DFT results

compound, case, functional, length of its Si-Si bond to the surface (before the kick) [Å], mean Si-H bond length within the group (before the kick) [Å], Σq_Bader of the group before the kick [e]
"Si(111), with one H on each top Si atom, then modified (added H: 6.9 per nm²)", "recoil ejection of SiH3 from the surface, 1.15 nm² cell, 0 K, initial velocity along the outward normal given to the whole SiH3 unit, which is anchored by 1 Si-Si bond and whose Si sits 0.68 Å below the top atom", DFT-r2SCAN, 2.35, 1.48, 0.04